Computed values

SnO2 (P42/mnm) with Bi on 4.17% of the Sn sites (1.1×10²¹ cm⁻³), periodic array of neutral dopants, at the undoped r2SCAN lattice, no spin-orbit coupling by HSE06 on r²SCAN geometries (remark: not checked against measurements; the conduction band edge is ill-defined) -> doping-induced shift of the lowest majority-spin CBM sublevel -1.325 eV, fraction of the majority-spin conduction-band-edge spectral weight in the lowest of its split levels 44 %, energy shift upon doping of the second-lowest majority-spin level of the split conduction band minimum 0.673 eV, spectral weight of the second-lowest level into which the conduction band edge splits (majority spin) 55 %
heavily selenium-doped GaN (P63mc, 6.25% of the nitrogen replaced, 2.7×10²¹ dopant atoms/cm³), periodic array of neutral dopants, at the undoped r2SCAN lattice, no spin-orbit coupling by DFT-r2SCAN (remark: not checked against measurements; its carriers are neither clearly free nor bound; the conduction band edge is ill-defined) -> energy of the lowest split conduction-band-edge level in the doped crystal relative to the undoped edge -0.417 eV, spectral weight carried by the lowest level arising from the conduction-band-edge splitting 68 %, ΔE of the second-lowest split CBM level (doped minus undoped) 1.054 eV, spectral weight (split conduction band edge, 2nd-lowest level) 24 %
hexagonal SiC (4H, P6₃mc) with 3.0×10²¹ Al atoms/cm³ occupying 6.25% of the Si positions, periodic array of neutral dopants, site beside 4 C (hexagonal), at the undoped r2SCAN lattice, site symmetry 3m, no spin-orbit coupling by TASK on r²SCAN geometries (remark: not checked against measurements; another form is close in energy, and other methods may prefer it) -> energy of the lowest split conduction-band-edge level in the doped crystal relative to the undoped edge 0.096 eV, spectral weight carried by the lowest level arising from the conduction-band-edge splitting 85 %, ΔE of the second-lowest split CBM level (doped minus undoped) 0.391 eV, spectral weight (split conduction band edge, 2nd-lowest level) 10 %
hexagonal SiC (4H, P6₃mc) with 3.0×10²¹ As atoms/cm³ occupying 6.25% of the Si positions, periodic array of neutral dopants, site beside 4 C (quasi-cubic), at the undoped r2SCAN lattice, site symmetry 3m, no spin-orbit coupling by LAK on r²SCAN geometries (remark: not checked against measurements; another form is close in energy, and other methods may prefer it) -> energy of the lowest split conduction-band-edge level in the doped crystal relative to the undoped edge -0.200 eV, spectral weight carried by the lowest level arising from the conduction-band-edge splitting 81 %, ΔE of the second-lowest split CBM level (doped minus undoped) 0.045 eV, spectral weight (split conduction band edge, 2nd-lowest level) 13 %
InP:Ge (F-43m, [Ge] = 1.2×10²¹ cm⁻³, 6.25% of the In sublattice), periodic array of neutral dopants, at the undoped r2SCAN+rVV10 lattice, no spin-orbit coupling by HSE06 on r²SCAN geometries (remark: not checked against measurements; its carriers are neither clearly free nor bound; the conduction band edge is ill-defined) -> doping-induced shift of the lowest majority-spin CBM sublevel -0.404 eV, fraction of the majority-spin conduction-band-edge spectral weight in the lowest of its split levels 79 %, energy shift upon doping of the second-lowest majority-spin level of the split conduction band minimum 0.872 eV, spectral weight of the second-lowest level into which the conduction band edge splits (majority spin) 19 %
InGaZnO4:W (R3m, 25% substitution on the Zn site, [W] = 3.1×10²¹ cm⁻³), crystal with Ga and Zn in separate layers, periodic array of neutral dopants, at the undoped r2SCAN lattice, site symmetry m, no spin-orbit coupling by LAK on r²SCAN geometries (remark: not checked against measurements; another form is close in energy, and other methods may prefer it; its carriers are neither clearly free nor bound; the conduction band edge is ill-defined) -> doping-induced shift of the lowest majority-spin CBM sublevel -0.350 eV, fraction of the majority-spin conduction-band-edge spectral weight in the lowest of its split levels 78 %, energy shift upon doping of the second-lowest majority-spin level of the split conduction band minimum 0.314 eV, spectral weight of the second-lowest level into which the conduction band edge splits (majority spin) 11 %, shift on doping of the third-lowest level into which the conduction band edge splits (majority spin) 1.459 eV, spectral weight of the third-lowest level into which the conduction band edge splits (majority spin) 8 %
Si:N (Fd-3m, [N] = 3.9×10²⁰ cm⁻³, 0.781% of Si sites), periodic array of neutral dopants, at the undoped r2SCAN lattice, site symmetry 3m, no spin-orbit coupling by DFT-r2SCAN (remark: not checked against measurements; another form is close in energy, and other methods may prefer it) -> doping-induced shift of the lowest level of the split conduction band edge (minority spin) -0.099 eV, minority-spin spectral weight of the lowest CBM sublevel 52 %, shift of the second-lowest minority-spin CBM-derived level upon doping 0.111 eV, spectral weight of the next-to-lowest minority-spin level formed by the splitting of the bottom of the conduction band 29 %, shift on doping of the third-lowest level into which the conduction band edge splits (minority spin) 0.230 eV, spectral weight of the third-lowest level into which the conduction band edge splits (minority spin) 17 %
Ge (Fd-3m) with Ga on 3.12% of the Ge sites (1.4×10²¹ cm⁻³), periodic array of neutral dopants, at the undoped r2SCAN lattice, no spin-orbit coupling, conduction band edge taken at L by TASK on r²SCAN geometries (remark: not checked against measurements) -> energy of the lowest split conduction-band-edge level in the doped crystal relative to the undoped edge 0.075 eV, spectral weight carried by the lowest level arising from the conduction-band-edge splitting 74 %, ΔE of the second-lowest split CBM level (doped minus undoped) 0.319 eV, spectral weight (split conduction band edge, 2nd-lowest level) 23 %